DFT results

HfZrSbAs (space group P-6m2), neutral Hf vacancy, 32-atom cell, from the pure elements by rVV10 (remark: doubtful: it includes the strain energy of another functional's geometry) => E_f 1.56 eV